Al5NPAs3 (space group R3m), at 6 GPa; HSE12s; theoretical minimum direct band gap: 0.705 eV
Mg2HfAu2Ga2 (space group R-3m); SCAN+rVV10; cell volume per atom: 17.8 A^3/atom
Pd3Sb4 (space group C2/m), at 7.5 GPa; PET-MAD-S 1.6 (machine-learned potential); cell volume per atom: 20.0 A^3/atom
alpha-Sn (space group Fd-3m), +4.5% shear strain between [001] and [110]; DFT-r2SCAN; average nearest-neighbor distance: 2.825 Å; shortest Sn–neighbor distance in the first coordination shell: 2.825 Å; longest Sn bond length in the first coordination shell: 2.867 Å